Crystal & Space group & System & Method & Remark & Result \\
\hline
La6SeSO6 & R3, no. 146 & - & B3LYP & - & calculated E$_{gap}$ 1.2 eV \\
Au5In8Sb2 & Cm & neutral In vacancy (site 3 of 8), 45-atom cell & r2SCAN meta-GGA & - & largest host-atom relaxation distance 0.187 angstrom \\
Zr$_{2}$MoB$_{6}$ & P6/mmm, No. 191 & Hf substituting for Zr (HfZr), 1 out of 12 & r2SCAN meta-GGA & doubtful: it includes the strain energy of another functional's geometry & substitution energy E$_{sub}$ 0.0 eV \\
Pt$_{3}$S$_{4}$Te$_{2}$ & C2/m, No. 12 & neutral S vacancy (VS), 27 atoms per supercell, pure elements as reference & PET-MAD-S 1.6 (machine-learned potential) & doubtful: it includes the strain energy of another functional's geometry & defect formation enthalpy ΔH$_{f}$ 2.0 eV \\
Ca$_{2}$Cu$_{2}$Ga & Immm, No. 71 & (100) facet, 8.5 Å slab & r²SCAN+D3(BJ)-ATM & - & work function Φ 3.1 eV \\
La2Ag3CuSn4 & P-4m2 & neutral Ag-on-Sn antisite (site 2 of 3), 30-atom cell, from the pure elements & r2SCAN meta-GGA & - & defect formation enthalpy ΔH$_{f}$ 0.3 eV \\
TiW$_{3}$N$_{4}$ & Imm2, No. 44 & - & HSE06 hybrid DFT & doubtful: it includes the strain energy of another functional's geometry & formation energy from the elements -0.6 eV/atom \\
BaAg$_{2}$HfSe$_{4}$ & I222, No. 23 & (010) facet, 11.4 Å slab & sX-LDA & - & calculated min. direct gap 2.043 eV \\
Mg$_{4}$La$_{2}$PtCu & Amm2, No. 38 & neutral La vacancy (VLa) (next to 10 Mg and 3 Pt), 32-atom simulation cell & AM05 & - & density of states N(E) averaged over approximately E$_{F}$ ± 0.4 eV 0.602 states/eV per atom \\
Pd3Te2 & Cmcm & (100) surface, 5.8 Å film & HSE06 hybrid DFT & doubtful: it includes the strain energy of another functional's geometry & surface energy γ 0.5 J m⁻² \\
Pd$_{3}$AuZn$_{4}$ & P4/mmm, No. 123 & (110) facet, 8.2 Å slab & HSE06 hybrid DFT & doubtful: it includes the strain energy of another functional's geometry & surface energy γ 1.2 J m⁻² \\
Cr2CoC & Pnma & (100) surface, 7.7 Å film & r2SCAN meta-GGA & doubtful & total magnetic moment per atom 0.2 μ_B/atom \\